First-principles data

PBEsol predicts that Sc5SiTe4 [I4/m] has a D(E) averaged from about 0.2 eV below to about 0.2 eV above EF of 0.594 states/eV per atom, a G_VRH of 37.79 GPa, a Young's modulus (Voigt–Reuss–Hill average) of 95.99 GPa, a c11 of 136.1 GPa, a c12 of 41.44 GPa and a c13 of 23.47 GPa.

HSE06 gives YbCuIn5 [P4/mmm] (remark: doubtful) a D(E) averaged from about 0.2 eV below to about 0.2 eV above EF of 0.337 states/eV per atom.

rev-vdW-DF2 gives PtPdGe2 [Pmn21] (+1.5% biaxial strain in the (001) plane) a D(E) averaged from about 0.2 eV below to about 0.2 eV above EF of 0.266 states/eV per atom.

PBEsol predicts that PtCo2Pd [P3m1] (cell parameters taken from FeCo2Pd) has a D(E) averaged from about 0.2 eV below to about 0.2 eV above EF of 0.806 states/eV per atom, a mean Fermi speed of 4.062 10⁵ m/s, a spin polarization around the Fermi energy of -45.68 %, a highest spin moment of any atom of 1.748 μ_B and a μ_orb of the most magnetic element of 0.080 μ_B.